Computed values

With r²SCAN+rVV10, we obtain for the etch step (*Ge)2(*GeH)Si(OH) + HF(g) → (*Ge)2SiF(OH) + *GeH2 (HF breaking the Si-Ge dimer bond) on Si0.5Ge0.5(100), with OH on each dimer's Si and H on its Ge, on alternate sides of the row (at the Si that starts bonded to O at 1.66, Ge at 2.39, Ge at 2.39 and Ge at 2.46 Å, whose 2.46 Å bond breaks, 1.22 nm² cell) (remark: one random arrangement of the alloy) a length of the new Si-F bond in the product of 1.61 Å and a length of the new Ge-H bond in the product of 1.53 Å.
Calculations on the etch step (*N)2(*NH)SiF + HF(g) → (*N)(*NH)SiF2 + *NH (HF breaking the Si-N back bond (to *N)) on amorphous Si3N4 with NH2 and NH surface densities of 4.3 and 4.3 nm⁻² (central Si with r(Si–F) = 1.61 Å and r(Si–N) = 1.70, 1.78, 1.82 Å before reaction, scissile bond 1.78 Å, A_cell = 1.16 nm²) with r²SCAN+rVV10 (remark: its edge-sharing tetrahedra may be unusually reactive; one patch of a glass that a learned potential made; one site of one small amorphous model; the surface is metastable, as it has a lower form) yield a length of the new Si-F bond in the product of 1.66 Å and a length of the new N-H bond in the product of 1.02 Å.
Calculations on the etch step (*O)3Si(CH3) + HF(g) + NH3(g) → (*O)2SiF(CH3) + *OH + NH3(g) (HF breaking the Si-O back bond, with NH3 as the proton's relay) on α-cristobalite SiO2(101) with 4.9 Si-CH3 per nm² (1.63 nm² surface cell) with r²SCAN+rVV10 yield a length of the new Si-F bond in the product of 1.61 Å and a length of the new O-H bond in the product of 0.97 Å.
With r²SCAN+rVV10, we obtain for the etch step (*Si)3SiCl + F(g) → Si-F-Si, with the radical bridging the two atoms whose bond has parted (F• breaking the Si-Si back bond) on (111) surface of silicon with one Cl atop every top-layer Si atom (1.15 nm² surface cell) (remark: its electronic state is in doubt) a length of the new Si-F bond in the product of 1.72 Å.